Compound, Symmetry, Case, Theory, Result
Al4B4N4As3P, "P-6m2, no. 187", -, PBE+D3(BJ), compression modulus 80 GPa
wurtzite InSb, P63mc, "(11-20) surface, 7.0 Å film", SevenNet-0 (machine-learned potential), E_surf 0.29 J/m2
In2NAs(11-20) surface, "P3m1, no. 156", 7.7 Å film, AM05, calculated min. direct gap 0.553 eV
K3BaSe2Cl, "P4/mmm, no. 123", "neutral Cl vacancy, 28-atom cell", PBEsol, "avg. 1NN radial relaxation around the defect (+ outward, − inward) 0.082 Å; maximum change in position of a host atom 0.100 Å"